Computed values

1. aqueous conversion of [Ru(NO3)2(H2O)4]⁺ (octahedral, doublet, ligand bound by 2 O) to [Ru(NO3)2(H2O)3]⁺ (octahedral, doublet, ligand bound by 3 O), balanced by liquid water; ligand, in any protonation state: nitrate: ωB97M-V/SMD//B3LYP-D4 with no outer waters (remark: not checked against measurements) standard Gibbs energy change at 25 °C 23.0 kJ/mol
2. BN (F-43m), Lomer edge dislocation, Burgers vector 1/2⟨110⟩, line along ⟨110⟩, glide plane (001), lowest core structure found, dipole array with cores 11 Å apart: r2SCAN (remark: not checked against measurements; the crystal between the cell's cores is strongly sheared) shortest B-N bond (at the N core) 1.45 Å, longest B-N bond (at the N core) 1.79 Å, N-N bond length (at the N core) 1.56 Å
3. wurtzite AlN (P63mc), interstitial H next to interstitial N, charge -1, spin 1/2, about Cs symmetry, nucleus: N with 4 Al at 1.82 to 2.00 Å, 2.34 Å from the atom with the most spin: r2SCAN on HSE06 geometries (remark: this charge is never the stable one) quadrupole coupling eQVzz/h of ¹⁴N 0.62 MHz, net spin on the atom (in its Voronoi cell) 0.120 electrons
4. tetragonal (P42/nmc) ZrO2 with In on 6.25% of the cation sites and compensating vacancies on 1.56% of the O sites, clamped to the polar phase's (001) plane at -2% biaxial strain, in its own lowest orientation, one quasi-random Zr30In2O63 cell: PBEsol (remark: the same calculation in r2SCAN+rVV10 missed its lab check) mean static permittivity (at fixed strain) 40.5, static permittivity normal to the film (at fixed strain, with its fourfold axis in the film's plane) 54.4, lowest principal static permittivity (at fixed strain) 20.7, middle principal static permittivity (at fixed strain) 46.0, highest principal static permittivity (at fixed strain) 54.9
5. splitting of the Si–H bond of the silicon-mimicking cluster Si(SiH<sub>3</sub>)<sub>3</sub>-H by a water molecule with H<sub>3</sub>PO<sub>4</sub> assisting in aqueous media, 3 extra explicit H2O, [etchant] = 1 M, direct route, no adduct: PBE0-D3(BJ)/SMD//B3LYP-D4 (remark: this method missed its lab check) Gibbs energy of the reactant complex relative to the separated reactants (25 °C) 26.1 kJ/mol, Gibbs energy of the transition state relative to the separated reactants (Si-O forms, Si-H breaks and 4 H transfers, 25 °C) 140.5 kJ/mol, Gibbs energy of the product complex relative to the separated reactants (25 °C) -6.4 kJ/mol
6. gas-phase dissociative ionization e⁻ + GaMe(OSiMe3) → GaMe + OSiMe3⁺ (rearranged) + 2 e⁻: B2GP-PLYP-D3(BJ)//ωB97X-D3(BJ) (remark: not checked against measurements) thermochemical threshold energy at 0 K 9.14 eV
7. oxygen vacancy with incorporated hydrogen near the interface between amorphous Al<sub>2</sub>O<sub>3</sub> and the amorphous InGaZnO<sub>4</sub> beneath it, within non-crystalline Al<sub>2</sub>O<sub>3</sub>, 0.4 Å from interface no. 2: r2SCAN (remark: one site in one model; includes a wider rearrangement of the stack; an unsure charge correction; a lower structure may be missing; the passivant doesn't stay bonded at the defect; not checked against measurements) binding energy (positive if bound) relative to a free H atom (charge +2 before and after) 1.81 eV, binding energy (positive if bound) relative to a free H atom (Fermi level at the VBM of amorphous InGaZnO4) 5.09 eV, binding energy (positive if bound) relative to a free H atom (Fermi level at mid-gap of amorphous InGaZnO4) 4.33 eV, binding energy (positive if bound) relative to a free H atom (Fermi level at the CBM of amorphous InGaZnO4) 3.58 eV
8. sphalerite-type Al<sub>0.67</sub>Sc<sub>0.33</sub>N with 8.33% Be occupancy of the cation sites and 8.33% O occupancy of the anion sites, relaxed lattice parameters and positions (zero stress), one Al<sub>28</sub>Sc<sub>16</sub>Be<sub>4</sub>N<sub>44</sub>O<sub>4</sub> SQS, no configurational averaging: PBEsol (remark: not checked against measurements) lattice constant a 4.508 Å